When a Ga atom (bonded to 5 O; to 4 O without the defect; 2.53 Å from the defect) at interstitial H (charge +1; as a hydroxyl; nearest metals Ga at 2.5 Å, Zn at 2.5 Å, Zn at 2.7 Å, Ga at 2.7 Å and Ga at 2.8 Å) in glassy InGaZnO4 is calculated with HSE06 on r²SCAN geometries (remark: such values missed their lab check; a learned potential made the glass; includes a lasting rearrangement of the glass), the quadrupole coupling C_Q of ⁷¹Ga is -20.4 MHz.